Calculated properties

The reaction HfCp2Me2 → Hf(C5H5)2Me* + Me* (HfCp2Me2 = bis(cyclopentadienyl)dimethylhafnium) at a full inhibitor layer of ethanol (bound by EtOH → C2H5O* + ½ H2; 6.7 per nm²) on clean W(110) (1.48 nm² cell) was studied in rev-vdW-DF2//r2SCAN+rVV10 (remark: not checked against measurements; its electronic state is in doubt; the inhibitors move aside, over an unknown barrier), where its saddle-point energy relative to the isolated reactants equals 3.21 eV, its activation energy from the adsorbed state equals 3.74 eV and its change in transition-state energy on inhibition, inhibited minus uninhibited, most favourable site on each surface equals 5.09 eV.
Within r2SCAN+rVV10, H2O2 adsorbed on Si(111), with one H on each top Si atom (coverage 0.87 per nm², intact) (remark: not checked against measurements; at best metastable, as a reacted form is lower in r2SCAN+rVV10) is found to have an adsorbate binding energy E<sub>b</sub> (more negative = stronger binding) of -0.20 eV.
Within ωB97M-V/SMD//B3LYP-D4, the first transition state in the aqueous cleavage of the Si-O bond of Si(OH)3-OGa(OH)2(H2O) (a cluster model of a silicate of Ga) by HF (3 further explicit waters, etchant at 1 mol/L, associative path; at this point: Si-F forms) is found to have a WBI of the Si–O bond to the leaving group of 0.78, an IAO-derived charge of the silicon center of 1.89 e, an IAO partial charge of the leaving oxygen atom of -1.02 e and a Wiberg bond order (WBO) of the forming silicon–fluorine bond of 0.26.
Within r2SCAN on r2SCAN+rVV10 geometries, an F atom (bonded to Si; F-Si 1.63 Å; one of 2 alike) of intact adsorbed SiF4 on amorphous InGaZnO<sub>4</sub> with 6.9 OH groups/nm² (coverage 0.86 per nm²) (remark: one small patch, and a learned potential made the glass; the surface is metastable, as it has a lower form; a bond of the surface opens) is found to have a ground-state Bader charge of F of -0.84 e, a Bader charge of F with the core hole (hole charge included) of -0.01 e, an increase in the adsorbate's Bader electron population with the core hole (an overestimate of the charge transfer) of 0.13 and a range of initial-state F 1s core-level shifts among like atoms (max − min) of 0.66 eV.
N on O's site with added H near the interface of amorphous Al2O3 on bixbyite In2O3(001) (0.1 Å into the bixbyite In2O3 from interface 1) was studied in HISS (remark: one site in one model; not checked against measurements), where its binding energy with respect to atomic H (positive = exothermic binding), q = 0 → 0 equals 4.76 eV and its energy cost of removing the bound H as a free atom with E<sub>F</sub> at the conduction band edge of bixbyite-phase In<sub>2</sub>O<sub>3</sub> equals 4.06 eV.
Within DFT-r2SCAN, a Ge dangling bond (backed by two Ge and one O) with added H near the interface of Al2O3 on Ge(001) (0.8 Å into the Ge from interface 1, the upper (001) face of Ge against Al2O3) (remark: one site in one model; a lower structure may be missing; not checked against measurements) is found to have a binding energy with respect to atomic H (positive = exothermic binding), q = 0 → 0 of 3.12 eV, a binding energy relative to an isolated H atom with the Fermi level at the Ge valence band maximum (positive = bound) of 3.02 eV, a binding energy relative to an isolated H atom with the Fermi level at Ge midgap (positive = bound) of 2.89 eV and an E<sub>b</sub> vs. free H atom (E<sub>F</sub> = E<sub>C</sub> of Ge, positive if bound) of 2.76 eV.
the reaction RuCp2* → Ru(Cp)* + (Cp)* on Ru(0001) precovered with 1.3 (Cp) per nm² (1.59 nm² cell) was studied in r2SCAN+rVV10//rev-vdW-DF2 (remark: the same calculation in rev-vdW-DF2 missed its lab check on clean surfaces' barriers; DFT didn't follow the whole path; it binds differently on the clean surface; the clean surface's value is doubtful), where its ΔΔE_TS (covered − clean, each vs. gas phase) equals 0.60 eV.
Within RPBE on r2SCAN geometries, vacancy-mediated migration of lithium in Ta<sub>2</sub>N (ditantalum nitride) (P-31m) (on Ta's site, paired with a vacancy of Ta) (remark: the same calculation in r2SCAN missed its lab check) is found to have an activation energy of diffusion at a fixed vacancy concentration of 3.20 eV.
Within transition-state theory on ωB97M(2)//PBE0-D3(BJ), the gas-phase reaction Fe(dmap)2 + H2O → Fe(OH)(dmap) + Hdmap (dmap: 1-dimethylamino-2-propoxo) (remark: not checked against measurements; the saddle lies below the separated products; a ground state's spin is unsure; the reactants first form a complex; the barrier from the reactants' complex may be much higher) is found to have a log10(k<sub>obs</sub>/s⁻¹) under pseudo-first-order conditions, 100 Pa co-reactant, 200 °C of 3.2, a log10(k<sub>obs</sub>/s⁻¹) under pseudo-first-order conditions, 100 Pa co-reactant, 300 °C of 4.2 and a log10(k<sub>obs</sub>/s⁻¹) under pseudo-first-order conditions, 100 Pa co-reactant, 400 °C of 3.9.
Within DFT-r2SCAN, B at the Mo(110)/TaN(0001) coincidence interface with Ta-terminated WC-type TaN (most stable interstitial site, one solute atom per 1.05 nm², matched at 15:14 surface cells, rotated by 0.4°, TaN strained by 1.4% and -0.7%) (remark: not checked against measurements; an idealized interface, with no sites tried inside the TaN) is found to have a solute segregation energy, referenced to an interstitial site in bulk Mo (negative values favour segregation) of -2.00 eV.
Within scalar-relativistic LDA, an isolated pair of neutral Na and Fe atoms (lowest electronic state found, relative to the separate atoms) (remark: not checked against measurements) is found to have a V(r = 0.15 Å) of 9814.1 eV, a V(r = 0.2 Å) of 5577.8 eV, a V(r = 0.25 Å) of 3502.0 eV, a V(r = 0.3 Å) of 2370.7 eV, a V(r = 0.35 Å) of 1614.1 eV and a V(r = 0.4 Å) of 1108.7 eV.
Within DFT-r2SCAN, RuAl (CsCl-type) Σ9[1-10](221) STGB with Cu on Al sites (1.25 solute atoms per nm²) (remark: not checked against measurements) is found to have a segregation energy relative to the equivalent site in bulk RuAl (negative if bound), most stable site of -0.37 eV.